Calculated properties

Au2ZnO4 (space group I41/amd) by HSE06 -> computed E$_g$ 2.5 eV
Zr2WMoS8 (space group P3m1), at 2 GPa by PBE+D3(BJ) -> a-axis lattice constant 3.310 Å, lattice parameter c 23.52 Å, crystal density 5.347 g/cm^3, mean nearest-neighbour distance 2.474 Å, minimum distance from Zr to its nearest neighbors 2.509 Å, maximum first-shell Zr–neighbour separation r$_{max}$ 2.518 Å